Simulation summary

formula; symmetry; system; theory; remark; formation energy [eV]
Ni2SiO4; Fd-3m, cubic; Si_Ni^{0} defect, 28-atom cell, from the pure elements; GGA-PBE; doubtful; -1.08